crystal	space group	system	functional	remark	result
an isolated pair of neutral Sc and Hg atoms	-	lowest electronic state found, positive if the Hg end is positive	scalar-relativistic r²SCAN	-	electric dipole moment μ(r = 0.7 Å) -3.17 D; electric dipole moment μ(r = 0.8 Å) -2.72 D; electric dipole moment μ(r = 0.9 Å) -2.89 D; electric dipole moment μ(r = 1 Å) -3.45 D; electric dipole moment μ(r = 1.1 Å) -4.18 D; electric dipole moment μ(r = 1.2 Å) -4.87 D
clean W(110) surface	-	O atom (in C6H15O3Si; bonded to C and Si, and to W of the surface; one of 2 alike) of reacted Si(OEt)4 (split into C6H15O3Si (on W) and C2H5O (on W)), coverage 0.88 × 10¹⁴ cm⁻²	r²SCAN ΔSCF on r²SCAN+rVV10 geometries	its lab check passed, but had no case like this; other products may be lower	binding energy Eb of the oxygen 1s level with respect to the Fermi energy after calibration to one experimental line 532.21 eV
GeH4 on an initially clean, non-crystalline InGaZnO4 surface	-	non-dissociative adsorption, θ = 0.86 nm⁻²	r²SCAN+rVV10	not checked against measurements; one small patch, and a learned potential made the glass	E_ads (negative for stable adsorption) -0.64 eV
amorphous Al2O3 surface at a coverage of 7.2 OH per nm²	-	surface O atom (bonded to H and 2 Al; accepting an H bond from O, donating an H bond to Cl; 2.5 Å below the adsorbate-free surface's top heavy atom) beside intact adsorbed TaCl5, coverage 0.90 × 10¹⁴ cm⁻²	HSE06 ΔSCF on r²SCAN+rVV10 geometries	its lab check passed, but had no case like this; one small patch, and a learned potential made the glass; the surface is metastable, as it has a lower form; a bond of the surface opens	EB(O 1s) (adsorbate-free surface E_vac = 0, calibrated to one experimental line) 537.98 eV; O 1s core-level shift with respect to the substrate line 1.99 eV
reaction Al(EtCp)Cl* → Al(EtCp)* + Cl* on Al/Ni-terminated NiAl(110)	-	-	rev-vdW-DF2	this method missed its lab check	transition-state energy relative to the adsorbed reactant 0.13 eV
CoSi2 (cobalt silicide)	#225	solute Ag atoms, rich limits from the elemental reference phases or the onset of spontaneous vacancy formation, neglecting secondary compound phases	optB86b-vdW on r²SCAN geometries	the same calculation in r2SCAN missed its lab check; this route is in doubt	activation energy for Co-vacancy-mediated diffusion at equilibrium under Co-rich conditions, referenced to the most stable site 5.27 eV; activation energy for Si-vacancy-mediated diffusion at equilibrium under Co-rich conditions, referenced to the most stable site 2.23 eV; activation energy for Co-vacancy-mediated diffusion at equilibrium under Si-rich conditions, referenced to the most stable site 2.82 eV; activation energy for Si-vacancy-mediated diffusion at equilibrium under Si-rich conditions, referenced to the most stable site 3.81 eV
cyclo-CH2CH2CH2CH2CH2_ads at the Hf/N-terminated HfN(100) surface	-	-	optB88-vdW//rev-vdW-DF2	the same calculation in rev-vdW-DF2 missed its lab check; the program warned about an electronic state	adsorption energy (negative values indicate binding) -0.60 eV; ΔEf [CH4(g)/H2(g) reference] 2.88 eV
clean Cu(111) surface	-	reaction HfCl4 → HfCl3* + Cl* at a full inhibitor layer of (dimethylamino)dimethyl(octyl)silane (bound by SiMe2(nOct)(NMe2) → SiC12H28N* + ½ H2; 1.3 per nm²), less one molecule per cell,, cell footprint 1.48 nm²	rev-vdW-DF2//r²SCAN+rVV10	not checked against measurements	transition-state energy referenced to the reactants at infinite separation -0.97 eV; transition-state energy relative to the adsorbed state 0.21 eV; ΔETS = ETS(with inhibitor) − ETS(without inhibitor), best site on each surface -0.34 eV; reaction energy with the products still adsorbed, referenced to the separated reactants -0.99 eV
Ru(0001) with one hcp-bound O atom per four top-layer Ru atoms (2×2 periodicity)	-	reacted SiH2Cl2 (split into ClHSi (on O and Ru), H (on Ru) and Cl (on Ru)), coverage 0.99 × 10¹⁴ cm⁻²	r²SCAN on r²SCAN+rVV10 geometries	other products may be lower	work function of the adsorbate-covered surface 5.15 eV
2H-AlN	-	Zn replacing Al (Zn(Al))	r²SCAN with HSE06 band edges + a polaron self-interaction correction	this method missed its lab check on levels	zero-phonon line for electron capture in charge state 0 4.30 eV; relaxation energy for electron capture in charge state 0 0.53 eV; average phonon energy for electron capture in charge state 0 79 meV; lower bound on the Huang–Rhys factor S for electron capture in charge state 0 6.7; configuration-coordinate crossing-point barrier for electron capture by the 0 charge state 6.74 eV; emission linewidth at 300 K for electron capture by the 0 charge state 0.50 eV
(101) surface of α-cristobalite SiO2 with a single-silanol density of 4.9 nm⁻²	-	C atom (in C4H10Al; bonded to 3 H and C; 1.5 Å above the adsorbate-free surface's top heavy atom) of the adsorbed product of the step O-H* + AlEt3 → O-AlEt2* + C2H6, coverage 0.61 × 10¹⁴ cm⁻²	PBEsol ΔSCF on r²SCAN+rVV10 geometries	its lab check passed, but had no case like this; the product may have lower forms	EB(C 1s) (adsorbate-free surface E_vac = 0, calibrated to one experimental line) 289.46 eV
clean β-Si3N4(0001) surface	-	band of the N-C stretch of CH2 bonded to C and N (mixed with the rock of CH3 bonded to N; rock of CH3 bonded to C; the 2nd highest in wavenumber of 3 such; 2 modes per cell) at the reacting site after the step Hf(NEtMe)4 → Hf(NEtMe)3* + NEtMe*, cell covering 1.5 square nanometres	rev-vdW-DF2	such values missed their lab check in r2SCAN+rVV10; the product may have lower forms	intensity-weighted mean harmonic frequency 854 cm⁻¹